DFT results

Formula	Symmetry	Case	Theory	Remark	Result
an extra O atom in amorphous Mo2C	-	mean over cells, no tunneling	r2SCAN + harmonic transition-state theory	not checked against measurements; a most stable site has a host atom moved to another place, and a lower one may have been missed; for H in metallic glasses such barriers are mostly above the measured ones; a learned potential made the glass; may be off by several orders of magnitude	log₁₀(D/m² s⁻¹) at 25 °C -47.8; log₁₀(D/m² s⁻¹) at 100 °C -39.6
ditantalum nitride (Ta₂N)	#162	interstitial B (Bᵢ) diffusion, B on the N site with that N atom displaced, slowest direction, along [001]	r2SCAN+rVV10 + harmonic transition-state theory on rescaled r2SCAN geometries and vibrations	not checked against measurements; the lowest interstitial has a host atom off its site, which may take a high barrier to reach; in the undisturbed crystal it would dissolve less, bind to vacancies more strongly and perhaps move faster; reaching this path from the most stable site may cost more	log₁₀ D (D in m²/s) at 100 °C -54.2; log₁₀ D (D in m²/s) at 400 °C -32.7; log₁₀ D (D in m²/s) at 800 °C -22.7; diffusion activation energy Q (from the slope of the Arrhenius plot at 400 °C) 3.58 eV; log10 D0 (D0 in m²/s, T = 400 °C) -5.8
niobium diboride (NbB₂)	#191	interstitial O (Oᵢ) diffusion, along [001], the slowest diffusion direction	r2SCAN+rVV10 + harmonic transition-state theory on rescaled r2SCAN geometries and vibrations	not checked against measurements; the real crystal is probably full of vacancies, unlike this ideal one; most of the impurity would be trapped at vacancies, so a measured diffusivity would be lower	log₁₀ D (D in m²/s) at 100 °C -23.6; log₁₀ D (D in m²/s) at 400 °C -15.8; log₁₀ D (D in m²/s) at 800 °C -12.2; diffusion activation energy Q (from the slope of the Arrhenius plot at 400 °C) 1.29 eV; log10 D0 (D0 in m²/s, T = 400 °C) -6.2
rhodium aluminide (RhAl)	#221	interstitial Br (Brᵢ) diffusion	r2SCAN + harmonic transition-state theory	not checked against measurements; the small cell strains the interstitial, raising its energy; the small cell strains the saddle, raising its energy; most of the impurity would be trapped at vacancies, so a measured diffusivity would be lower	log₁₀ D (D in m²/s) at 100 °C -16.6; log₁₀ D (D in m²/s) at 400 °C -12.4; log₁₀ D (D in m²/s) at 800 °C -10.5; diffusion activation energy Q (from the slope of the Arrhenius plot at 400 °C) 0.70 eV; log10 D0 (D0 in m²/s, T = 400 °C) -7.2
dititanium nitride (Ti₂N)	#136	interstitial P (Pᵢ) diffusion, stable site: P in place of N, N pushed out, slowest path inside the (001) plane	r2SCAN + harmonic transition-state theory	not checked against measurements; the lowest interstitial has a host atom off its site, which may take a high barrier to reach; in the undisturbed crystal it would dissolve less, bind to vacancies more strongly and perhaps move faster; one saddle of the network is mostly a move of host atoms, with an assumed prefactor; a lower path may have been missed; reaching this path from the most stable site may cost more	log₁₀ D (D in m²/s) at 100 °C -45.0; log₁₀ D (D in m²/s) at 400 °C -27.9; log₁₀ D (D in m²/s) at 800 °C -20.1; diffusion activation energy Q (from the slope of the Arrhenius plot at 400 °C) 2.83 eV; log10 D0 (D0 in m²/s, T = 400 °C) -6.8
titanium disilicide (TiSi₂)	#63	interstitial S (Sᵢ) diffusion, S kicks out Si and occupies its site during migration, slowest axis ∥ [010]	PBEsol + harmonic transition-state theory on rescaled r2SCAN geometries and vibrations	not checked against measurements; an unconverged hop may be higher; most of the impurity would be trapped at vacancies, so a measured diffusivity would be lower	log₁₀ D (D in m²/s) at 100 °C -25.2; log₁₀ D (D in m²/s) at 400 °C -16.9; log₁₀ D (D in m²/s) at 800 °C -13.1; diffusion activation energy Q (from the slope of the Arrhenius plot at 400 °C) 1.37 eV; log10 D0 (D0 in m²/s, T = 400 °C) -6.6
molybdenum disilicide (MoSi₂)	#139	interstitial P (Pᵢ) diffusion, via kick-out of Si by P, along the slowest diffusion direction, in the (001) plane	PBEsol + harmonic transition-state theory on rescaled r2SCAN geometries and vibrations	not checked against measurements; most of the impurity would be trapped at vacancies, so a measured diffusivity would be lower	log₁₀ D (D in m²/s) at 100 °C -27.6; log₁₀ D (D in m²/s) at 400 °C -18.2; log₁₀ D (D in m²/s) at 800 °C -13.8; diffusion activation energy Q (from the slope of the Arrhenius plot at 400 °C) 1.55 eV; log10 D0 (D0 in m²/s, T = 400 °C) -6.5
tungsten carbide (WC)	#187	interstitial B (Bᵢ) diffusion, B displacing C from its site, fastest direction lying in the (001) plane	r2SCAN+rVV10 + harmonic transition-state theory on rescaled r2SCAN geometries and vibrations	not checked against measurements; a lower path may have been missed	log₁₀ D (D in m²/s) at 100 °C -67.5; log₁₀ D (D in m²/s) at 400 °C -40.1; log₁₀ D (D in m²/s) at 800 °C -27.4; diffusion activation energy Q (from the slope of the Arrhenius plot at 400 °C) 4.56 eV; log10 D0 (D0 in m²/s, T = 400 °C) -6.0
RuO2	P42/mnm	S migration by the interstitial mechanism, in the slowest direction, nearly isotropic	RPBE + harmonic transition-state theory on rescaled r2SCAN geometries and vibrations	not checked against measurements; run without spin, though r2SCAN would give the crystal moments; a lower path may have been missed; most of the impurity would be trapped at vacancies, so a measured diffusivity would be lower	log₁₀ D (D in m²/s) at 100 °C -24.3; log₁₀ D (D in m²/s) at 400 °C -16.2; log₁₀ D (D in m²/s) at 800 °C -12.4; diffusion activation energy Q (from the slope of the Arrhenius plot at 400 °C) 1.35 eV; log10 D0 (D0 in m²/s, T = 400 °C) -6.1
single F atom inserted into amorphous Ru₅₀Ta₅₀	-	neglecting quantum-mechanical tunneling, mean for the set of cells	PBEsol + harmonic transition-state theory on rescaled r2SCAN geometries and vibrations	not checked against measurements; a saddle's energy may be too low, if the glass itself settled; for H in metallic glasses such barriers are mostly above the measured ones; a learned potential made the glass; may be off by several orders of magnitude	log₁₀(D/m² s⁻¹) at 25 °C -35.4; log₁₀(D/m² s⁻¹) at 100 °C -29.6
osmium (Os)	#194	interstitial C (Cᵢ) diffusion, in the direction of most rapid transport, [001]	r2SCAN+rVV10 + harmonic transition-state theory on rescaled r2SCAN geometries and vibrations	the same calculation in r2SCAN missed its lab check on diffusivities	log₁₀ D (D in m²/s) at 100 °C -25.5; log₁₀ D (D in m²/s) at 400 °C -16.9; log₁₀ D (D in m²/s) at 800 °C -13.0; diffusion activation energy Q (from the slope of the Arrhenius plot at 400 °C) 1.42 eV; log10 D0 (D0 in m²/s, T = 400 °C) -6.3
CoSi	P213	P migration by the interstitial mechanism, at rest P takes a site of Si and pushes that atom out	r2SCAN + harmonic transition-state theory	not checked against measurements; the barrier for three-dimensional diffusion is at rougher settings; one hop wasn't confirmed by a DFT saddle, so a barrier may be higher; most of the impurity would be trapped at vacancies, so a measured diffusivity would be lower; reaching this path from the most stable site may cost more	log₁₀ D (D in m²/s) at 100 °C -18.3; log₁₀ D (D in m²/s) at 400 °C -13.3; log₁₀ D (D in m²/s) at 800 °C -11.0; diffusion activation energy Q (from the slope of the Arrhenius plot at 400 °C) 0.83 eV; log10 D0 (D0 in m²/s, T = 400 °C) -7.0